{"compound": "Zn2HgS2Se", "space_group": "P3m1", "system": "Te_Se defect (next to 4 Hg), 1 in 6", "method": "AM05", "remark": "doubtful: it includes the strain energy of another functional's geometry", "substitution energy [eV]": 0.5}